At the HSE level, In3Ga5P4As4 (space group Cm) shows a directionally averaged hole effective mass (harmonic mean) of 0.212 m_e and a ΔH_mix relative to In₂PAs (Pmc21) and Ga₂PAs (Pmc21) of 27.28 meV per atom.
According to r²SCAN, monoclinic MgZn₅S₂Se₄ (space group No. 8) has a directionally averaged hole effective mass (harmonic mean) of 0.406 m_e.
At the r²SCAN+D3(BJ) level, orthorhombic SnGeS₂Se₂ (space group No. 16) shows a directionally averaged hole effective mass (harmonic mean) of 3.323 m_e and a ΔH_mix relative to SnSSe (Pccm) and GeSSe (Pccm) of 2.712 meV per atom.
At the r²SCAN+D3(BJ) level, triclinic BiTeSeCl₄ (space group No. 2) (remark: doubtful) shows a directionally averaged hole effective mass (harmonic mean) of 2.373 m_e.
At the GGA-PBEsol level, orthorhombic Au₂SnS₂Te (space group No. 36) shows a directionally averaged hole effective mass (harmonic mean) of 0.748 m_e.
At the TPSS level, In2AlAs2Sb (space group Cm) (remark: doubtful: the gap is so narrow that the bands may be inverted) shows a directionally averaged hole effective mass (harmonic mean) of 0.055 m_e.
At the r²SCAN+D3(BJ) level, tetragonal BaMgAsH (space group No. 129) shows a directionally averaged hole effective mass (harmonic mean) of 0.602 m_e.
According to DFT-LDA, NbCl3Br (space group C2/m) (remark: doubtful) has a directionally averaged hole effective mass (harmonic mean) of 6.512 m_e.
At the GGA-PBEsol level, monoclinic Cs₃KAg₂SbAs (space group No. 6) shows a directionally averaged hole effective mass (harmonic mean) of 1.625 m_e, a polycrystalline shear modulus in the Voigt-Reuss-Hill approximation of 6.95 GPa, a modulus of elasticity (Hill average) of 18.39 GPa, a maximum zone-centre vibrational frequency of the computational cell of 217.7 cm^-1, a ΔH_mix relative to Cs₃KAg₂Sb₂ (Pm) and Cs₃KAg₂As₂ (Pm) of -3.164 meV per atom and a Poisson's ratio (Voigt–Reuss–Hill average) of 0.324.
At the BEEF-vdW level, monoclinic FeNb₂S₆ (space group No. 8) (remark: doubtful) shows a directionally averaged hole effective mass (harmonic mean) of 2.319 m_e.
At the r²SCAN level, orthorhombic Ca₂MgTeS₂ (space group No. 71) shows a directionally averaged hole effective mass (harmonic mean) of 0.440 m_e and a median energy of optical transitions of 6.158 eV.
At the GGA-PBEsol level, monoclinic Cs₂BeO₂ (space group No. 12) (remark: doubtful) shows a directionally averaged hole effective mass (harmonic mean) of 4.000 m_e.
At the GGA-PBEsol level, Ca8Bi3AsO2 (space group Amm2) shows a directionally averaged hole effective mass (harmonic mean) of 0.211 m_e and a ΔH_mix relative to Ca₄Bi₂O (I4/mmm) and Ca₄As₂O (I4/mmm) of 5.291 meV per atom.
At the r²SCAN+SOC level, Ba2Ca2SbBiS (space group I4mm) shows a directionally averaged hole effective mass (harmonic mean) of 0.190 m_e.
According to HSE, a two-dimensional crystal of monoclinic CoFCl (space group No. 11) (1L) (remark: doubtful) has a directionally averaged hole effective mass (harmonic mean) of 2.776 m_e.
At the HSE06+D3(BJ) level, monoclinic Sb₂SeTe₂ (space group No. 10) (remark: doubtful: the gap is so narrow that the bands may be inverted) shows a directionally averaged hole effective mass (harmonic mean) of 0.047 m_e.
At the r²SCAN level, trigonal Sc₃CuAg₂Se₆ (space group No. 162) shows a directionally averaged hole effective mass (harmonic mean) of 0.306 m_e, a polycrystalline shear modulus in the Voigt-Reuss-Hill approximation of 20.94 GPa, a modulus of elasticity (Hill average) of 57.26 GPa, a Poisson's ratio (Voigt–Reuss–Hill average) of 0.367, an isotropic aggregate VP of 4.134 km/s and a transverse sound velocity vt of the polycrystalline aggregate of 1.893 km/s.
According to DFT-LDA, Hg2Zn8S2Te7Se (space group C2) has a directionally averaged hole effective mass (harmonic mean) of 0.148 m_e and a ΔH_mix relative to HgZn₄SSe₄ (I-4m2) and HgZn₄STe₄ (I-4m2) of 7.801 meV per atom.
According to DFT-LDA, a two-dimensional crystal of monoclinic LiH₂N (space group No. 15) (thickness of 3 layers) has a directionally averaged hole effective mass (harmonic mean) of 0.864 m_e.
According to r²SCAN+D3(BJ), a two-dimensional crystal of monoclinic HfZrS₂Se₂ (space group No. 6) (thickness of 2 layers) has a directionally averaged hole effective mass (harmonic mean) of 0.233 m_e.
According to optB88-vdW, a sheet of Ge2SnF8 (space group C2/m) (1 layer) has a directionally averaged hole effective mass (harmonic mean) of 2.978 m_e.
According to GGA-PBEsol, monoclinic MgZrTiO₅ (space group No. 12) (remark: doubtful) has a directionally averaged hole effective mass (harmonic mean) of 1.694 m_e.
At the r²SCAN+D3(BJ) level, monoclinic Hf₂ZrS₂Se₄ (space group No. 12) shows a directionally averaged hole effective mass (harmonic mean) of 0.402 m_e.
According to GGA-PBEsol, monoclinic La₃BiIn₄O₁₂ (space group No. 6) has a directionally averaged hole effective mass (harmonic mean) of 2.603 m_e and a ΔH_mix relative to LaInO₃ (Pnma) and BiInO₃ (Pnma) of 1.654 meV per atom.
According to MS-PBEl, monoclinic TiSnPtS₄Se₂ (space group No. 8) (remark: doubtful) has a directionally averaged hole effective mass (harmonic mean) of 0.550 m_e.
According to OFR2, K2Cd2STe2 (space group C2/m) has a directionally averaged hole effective mass (harmonic mean) of 0.532 m_e.
According to r²SCAN, Na2MnH6 (space group Fm-3m) has a directionally averaged hole effective mass (harmonic mean) of 1.101 m_e, a polycrystalline shear modulus in the Voigt-Reuss-Hill approximation of 15.50 GPa, a modulus of elasticity (Hill average) of 38.11 GPa, a stiffness matrix element C11 of 42.84 GPa, a stiffness matrix element C12 of 13.74 GPa and a stiffness matrix element C44 of 16.17 GPa.
According to r²SCAN+D3(BJ), monoclinic Ga₂Ge₂TeS (space group No. 10) has a directionally averaged hole effective mass (harmonic mean) of 0.234 m_e.
According to r²SCAN+SOC, orthorhombic silver gallium selenide has a directionally averaged hole effective mass (harmonic mean) of 0.249 m_e.
At the GGA-PBEsol level, Zn3TlInSe6 (space group R3) shows a directionally averaged hole effective mass (harmonic mean) of 0.154 m_e, a polycrystalline shear modulus in the Voigt-Reuss-Hill approximation of 20.61 GPa, a modulus of elasticity (Hill average) of 53.23 GPa, a stiffness matrix element C11 of 75.91 GPa, a stiffness matrix element C12 of 33.71 GPa and a stiffness matrix element C13 of 19.79 GPa.
At the r²SCAN+rVV10 level, monoclinic BaMnAs₂O₈ (space group No. 12) (remark: not the ground state; doubtful) shows a directionally averaged hole effective mass (harmonic mean) of 2.603 m_e.
At the HSE12s level, a two-dimensional crystal of orthorhombic aluminum oxychloride (space group No. 29) (1L) (remark: doubtful) shows a directionally averaged hole effective mass (harmonic mean) of 1.454 m_e.